{"compound": "chlorine-terminated m-HfO2(-111) with a Cl surface density of 9.2 nm⁻²", "system": "reaction Hf* + 4 Cl* + 2 C2H6(g) → Hf vacancy + HfCl2(C2H5)2(g) + 2 HCl(g) at a top Hf atom (originally bonded to 4 O and 3 Cl), cell area 1.31 nm²", "method": "rev-vdW-DF2//r2SCAN+rVV10", "remark": "r2SCAN+rVV10 missed its lab check on which materials etch; includes the strain of a crowded layer; may include a rearrangement of the surface", "overall energy of reaction per atom etched [eV]": 5.07}
{"compound": "SiO2", "system": "struck Si lattice atom, α-quartz prototype, PKA CN = 4 (O), N = 180 atoms, T = 0 K, v0 along [-0.76 1 -0.24 0.7], 9° to a PKA→neighbor bond, impact parameter b = 0.2 Å for O 1.6 Å downrange, E_PKA = 29.7 eV, single run", "method": "r2SCAN molecular dynamics", "PKA displacement at t = 3.94 fs [Å]": 0.52, "PKA displacement at t = 5.61 fs [Å]": 0.66, "PKA displacement at t = 7.4 fs [Å]": 0.74, "PKA displacement at t = 11.41 fs [Å]": 0.82, "PKA displacement at t = 16.92 fs [Å]": 0.86, "PKA displacement at t = 24.98 fs [Å]": 0.85}
{"compound": "Si at the (10-11)[1-210] symmetric tilt boundary in hexagonal close-packed Ru", "system": "substitutional at Ru site, 1.52 solute atoms/nm²", "method": "PBEsol + Landauer transport", "remark": "the same calculation in r2SCAN missed its lab check on pure metals' clean boundaries; may not be converged", "ΔRA relative to the clean boundary [fΩ m²]": 0.174, "area-specific resistance [fΩ m²]": 0.457, "electron reflection coefficient R (mean) [%]": 42.5, "conductance per area from the Landauer formula [×10¹⁵ S/m²]": 0.9295}
{"compound": "free pair of neutral aluminum and osmium atoms", "system": "lowest state found, E(AB) − E(A) − E(B)", "method": "scalar-relativistic Hartree-Fock", "remark": "not checked against measurements; lacks spin-orbit coupling, which matters here", "E_int at R = 1.5 Å [eV]": 13.73, "E_int at R = 1.6 Å [eV]": 8.797, "E_int at R = 1.8 Å [eV]": 3.041, "E_int at R = 2 Å [eV]": 0.719, "E_int at R = 2.2 Å [eV]": -0.434}
{"compound": "r-TiO2 (rutile phase)", "system": "(111) film clamped to the lattice of SnO2, space group Cc, the ideal rutile cell's axes a ≤ b, single domain at 0 K and fixed strain", "method": "PBEsol", "remark": "the same calculation in r2SCAN+rVV10 missed its lab check; the cell is polar, so this may be a frozen ferroelectric's response; undoped rutile TiO2 comes out much too soft", "effective dielectric constant perpendicular to the film plane over a ±1 MV/cm field range": 118, "change in out-of-plane polarization from 0 to 1 MV/cm, for the stiffer sign of the field [μC/cm²]": 8.61, "out-of-plane energy storage density at 1 MV/cm (stiffer polarity) [J/cm³]": 4.09}
{"compound": "bare Cu(111)", "system": "ordered monolayer of the phosphonic acid C12H27O3P (R-PO(OH)2 → RPO3* + H2, R = dodecyl), 5.21 molecules per nm², 2 per cell", "method": "r2SCAN+rVV10 on rev-vdW-DF2 geometries", "remark": "this kind of calculation missed its lab check; such changes were mostly too negative; includes a rearrangement of the surface; without spin, though the layer may be magnetic", "coating-induced work function change [eV]": -0.59}
{"compound": "gas-phase dissociative ionization e⁻ + InH(NMe3) → In(NMe3) + H⁺ + 2 e⁻", "method": "PBE0-D3(BJ)//ωB97X-D3(BJ)", "remark": "not checked against measurements", "thermodynamic energy threshold E_thr at 0 K [eV]": 16.12}
{"compound": "low-density amorphous InGaZnO4 (5.53 g/cm³)", "system": "O atom (bonded to 1 In, 1 Ga and 1 Zn; 3.14 Å from the defect) at an O vacancy holding one H (charge -1; as H on metal; the missing O was bonded to 2 In, 1 Ga and 1 Zn; nearest metals Zn at 1.9 Å, Ga at 2.0 Å, In at 2.6 Å, In at 2.8 Å and Ga at 3.2 Å)", "method": "r2SCAN", "remark": "such values missed their lab check; a learned potential made the glass; metals trap two of the electrons, and in HSE06 such forms are almost never as stable as charge +1", "C_Q(¹⁷O) [MHz]": 5.67, "ηQ": 0.17}